Computed values

Ga2BN3 [Imm2]
functional: MACE-MPA-0 (machine-learned potential)
lowest optical phonon frequency at Γ (imaginary shown as negative): 158.6 1/cm

Rh3Pd2 [R-3m]
functional: SevenNet-l3i5 (machine-learned potential)
lowest optical phonon frequency at Γ (imaginary shown as negative): 60.22 1/cm

cubic Cs2RuI6 [Fm-3m, cubic]
functional: MACE-MPA-0 (machine-learned potential)
lowest optical phonon frequency at Γ (imaginary shown as negative): 15.46 1/cm

tetragonal Mn2FeNi2CoAl2 [P-4m2, tetragonal]
functional: DFT (r2SCAN)
lowest optical phonon frequency at Γ (imaginary shown as negative): 158.2 1/cm

trigonal Co3Pd2Pt3 [P3m1, trigonal]
functional: MACE-MPA-0 (machine-learned potential)
lowest optical phonon frequency at Γ (imaginary shown as negative): 30.28 1/cm

tetragonal ScSe4 [P4/mcc, tetragonal]
functional: MACE-MPA-0 (machine-learned potential)
lowest optical phonon frequency at Γ (imaginary shown as negative): 54.56 1/cm

monoclinic C20H28I2O4 [P2_1/c, monoclinic]
functional: HSE06+D3(BJ)
lowest optical phonon frequency at Γ (imaginary shown as negative): 20.11 1/cm

UV2 [Fd-3m]
functional: hybrid DFT (HSE06)
lowest optical phonon frequency at Γ (imaginary shown as negative): 97.32 1/cm

tetragonal MgPdPtGe2 [I-4m2, tetragonal]
functional: DFT (PBEsol)
lowest optical phonon frequency at Γ (imaginary shown as negative): 23.85 1/cm

triclinic ZnIn2S2TeSe [P1, triclinic]
functional: SevenNet-l3i5 (machine-learned potential)
lowest optical phonon frequency at Γ (imaginary shown as negative): 60.85 1/cm

monoclinic In3Ga3AsN5 [Pm, monoclinic]
functional: GFN1-xTB (tight binding)
lowest optical phonon frequency at Γ (imaginary shown as negative): 12.70 1/cm

orthorhombic Y2TaN3O [Immm, orthorhombic]
functional: DFT (PBEsol)
lowest optical phonon frequency at Γ (imaginary shown as negative): -333.9 1/cm

YPt2Pb [P63/mmc]
functional: PET-OMat-S (machine-learned potential)
lowest optical phonon frequency at Γ (imaginary shown as negative): 45.30 1/cm

cubic LiScRhSb [F-43m, cubic]
functional: AM05
lowest optical phonon frequency at Γ (imaginary shown as negative): 162.0 1/cm

trigonal RbFeGaF6 [P312, trigonal]
functional: DFT (PBEsol)
lowest optical phonon frequency at Γ (imaginary shown as negative): -101.2 1/cm

C4HClN2S2 [P21/c], at 1.5 GPa
functional: HSE06+D3(BJ)
lowest optical phonon frequency at Γ (imaginary shown as negative): 37.93 1/cm